Simulation summary

1. LaNiGa in P21/c: DFT (r2SCAN) field gradient Vzz (La) 9.29 ×10²¹ V/m², field gradient's asymmetry (La) 0.37, quadrupole coupling size (La) 46.3 MHz, highest NQR line (La) 9.77 MHz, field gradient Vzz (Ni) 9.46 ×10²¹ V/m², field gradient's asymmetry (Ni) 0.19
2. orthorhombic rubidium europium iodide Rb<sub>2</sub>EuI<sub>4</sub> in Pbam, no. 55: r²SCAN+rVV10 field gradient Vzz (Rb) -2.07 ×10²¹ V/m², field gradient's asymmetry (Rb) 0.89, quadrupole coupling size (Rb) 6.69 MHz, highest NQR line (Rb) 3.76 MHz, field gradient Vzz (Eu) -6.48 ×10²¹ V/m², field gradient's asymmetry (Eu) 0.79
3. Tl2Ba2CaCu2O8 in I4/mmm: r²SCAN+U field gradient Vzz (Tl) -26.5 ×10²¹ V/m², field gradient's asymmetry (Tl) 0.00, field gradient Vzz (Ba) 7.35 ×10²¹ V/m², field gradient's asymmetry (Ba) 0.00, quadrupole coupling size (Ba) 42.0 MHz, highest NQR line (Ba) 21.0 MHz
4. IrSbAs in P21/c: DFT (r2SCAN) field gradient Vzz (Sb) 13.6 ×10²¹ V/m², field gradient's asymmetry (Sb) 0.85, quadrupole coupling size (Sb) 178 MHz, highest NQR line (Sb) 48.2 MHz, field gradient Vzz (As) -11.8 ×10²¹ V/m², field gradient's asymmetry (As) 0.67
5. orthorhombic manganese rhodium oxide MnRhO<sub>4</sub> in Cmmm, no. 65: r²SCAN+U field gradient Vzz (Mn) 3.30 ×10²¹ V/m², field gradient's asymmetry (Mn) 0.62, quadrupole coupling size (Mn) 26.3 MHz, highest NQR line (Mn) 7.42 MHz, field gradient Vzz (Rh) -8.48 ×10²¹ V/m², field gradient's asymmetry (Rh) 0.67
6. orthorhombic Ba-Rh-Bi compound BaRh<sub>2</sub>Bi<sub>2</sub> in Fddd, no. 70: r²SCAN+rVV10 field gradient Vzz (Ba) -9.51 ×10²¹ V/m², field gradient's asymmetry (Ba) 0.09, quadrupole coupling size (Ba) 54.3 MHz, highest NQR line (Ba) 27.2 MHz, field gradient Vzz (Rh) 3.26 ×10²¹ V/m², field gradient's asymmetry (Rh) 0.63
7. orthorhombic Sc<sub>2</sub>(TeO<sub>3</sub>)<sub>3</sub> in Pnma, no. 62: DFT (r2SCAN) field gradient Vzz (Sc) 2.05 ×10²¹ V/m², field gradient's asymmetry (Sc) 0.58, quadrupole coupling size (Sc) 10.9 MHz, highest NQR line (Sc) 2.26 MHz
8. monoclinic UY$_{2}$Rb$_{2}$S$_{6}$ in C2/m, no. 12: r²SCAN+rVV10 field gradient Vzz (Rb) -5.43 ×10²¹ V/m², field gradient's asymmetry (Rb) 0.05, quadrupole coupling size (Rb) 17.5 MHz, highest NQR line (Rb) 8.76 MHz, field gradient Vzz (Y) 2.59 ×10²¹ V/m², field gradient's asymmetry (Y) 0.13